Within PBEsol, GaY₄Te₃ in P2/c is found to have a formation energy from the elements of -1.25 eV atom⁻¹.
ZrAu₂CaO₄ in P2/c was studied in r2SCAN, where its crystal density equals 7.88 g cm⁻³ and its cohesive energy equals 5.48 eV atom⁻¹.
Within an optimally tuned hybrid (PBE-based, with a spin-orbit correction), BeTiAs₂O₈ in I4̄ is found to have a calculated band gap indirectness (E_dir − Eg) from the optimally tuned hybrid of 0.00 eV.
ZnCdMgF₆ in P4₂nm was studied in HSEsol, where its cell volume per atom equals 12.2 Å³/atom.
When Ti2O3 (R-3c) is measured, the density is 4.57 g/cm³ (corundum type, X-ray diffraction). Within HSE06, corundum-type Ti₂O₃ is found to have a calculated direct band gap of 1.85 eV, a crystal density of 4.53 g cm⁻³ and a decomposition energy (negative if stable) of 26 meV atom⁻¹.
RbZn13 in Fm-3c (face: (1 0 0)) was studied in r2SCAN, where its surface energy weighted by Wulff facet area fractions equals 0.91 J m⁻², its flatness of the equilibrium crystal shape equals 1, its elongation of the equilibrium crystal shape equals 1, its sphericity of the equilibrium crystal shape equals 0.98, its energy of formation of a 5 nm nanocrystal equals 0.031 eV atom⁻¹ and its {100} Wulff area fraction equals 26 %.
Within r2SCAN, LaSi in Cmcm (remark: the magnetic order is undecided) is found to have a highest magnetic moment on any atom of 0.07 Bohr magnetons, a magnetization of 0.03 T and an abs((N_↑ − N_↓)/(N_↑ + N_↓)) at EF of 0.00 %.
An interstitial H atom in LiBC in P6̄m2 was studied in r2SCAN, where its H binding energy (one added atom) equals -1.39 eV, its relaxation volume Ω_rel of an interstitial hydrogen atom equals 1.2 Å3 and its difference in total cell magnetic moment (with minus without one interstitial H atom) equals 0.00 Bohr magnetons.